First-principles data

[HSEsol] rhombohedral In1 Mg6 Se7 Te7 Zn7 in No. 146: computed band gap = 0.9 eV
[DFT (r2SCAN)] half-Heusler ScAuSn: density = 8.87 g/cm³, energy above competing phases = -167 meV/atom, cohesive energy = 4.42 eV/atom
[DFT (r2SCAN)] orthorhombic Al8 La1 Sr3 in No. 25: density = 3.44 g/cm³, energy above competing phases = 31 meV/atom, cohesive energy = 3.50 eV/atom, states at Fermi level = 0.39 per eV per atom
[r²SCAN+rVV10] tetragonal Cd1 Ge1 In2 P4 in No. 82, (102)-oriented surface (remark: may be polar): surface energy = 0.9 J/m2